Computed values

| Formula | Functional | Remark | Segregation energy from its most stable site in bulk Rh (negative if bound) [eV] |
|---|---|---|---|
| GB diffusion of Ca in the Σ5 (310)[001] symmetric tilt GB of fcc Rh | RPBE | the same calculation in r2SCAN missed its lab check | -1.69 |